Calculated properties

r²SCAN run on PrP3O9·3H2O [#174] (remark: signs depend on the cell's orientation) finished: piezoelectric strain coefficient (d11) = -3.0 pC/N, piezoelectric strain coefficient (d22) = 1.5 pC/N